DFT results

A surface Mo atom (bonded to O and 10 Mo, and to O of the adsorbate; 1.1 Å below the adsorbate-free surface's top heavy atom) beside intact adsorbed acetic acid on Mo(110)-(2×1)-O (θ = 1/2, 3-fold hollow sites) (coverage = 0.89/nm2) was studied in RPBE ΔSCF on r2SCAN+rVV10 geometries, where its Mo 3d5/2 core-level binding energy (CLBE, Fermi-level reference, aligned to one measured peak) equals 228.15 eV and its Mo 3d5/2 binding energy shift relative to the substrate peak equals 0.25 eV.